La2RhSn4 (Amm2), (110) surface, 6.5 Å film by r2SCAN+rVV10 → density of states within about 0.2 eV of the Fermi level 0.390 states/eV per atom